Simulation summary

Task: estimate the HSE06-D3(BJ)//r2SCAN+rVV10 result for the reaction O-H* + O-Sb(NMe2)2* → (O)2Sb(NMe2)* + HNMe2 (later ligand exchange; following O-H* + Sb(NMe2)3 → O-Sb(NMe2)2* + HNMe2; the grafted Sb is bonded to one O of the surface) on amorphous SiO<sub>2</sub> with 4.1 OH/nm² (1.45 nm² supercell) (remark: not checked against measurements; may be largely strain; one patch of a glass that a learned potential made).
Answer: reaction energy ΔE<sub>r</sub> to the isolated products 0.82 eV, reaction energy to the adsorbed products, before desorption 0.03 eV and energy of desorption of the gaseous product 0.79 eV